Simulation summary

compound	system	functional	strain energy [meV/atom]	average in-plane stress (tensile positive) [N/m]
Sn3MgO4	sheet, -0.75% biaxial strain in its plane	PET-OMat-S+D3(BJ) (machine-learned potential)	1.110	-0.646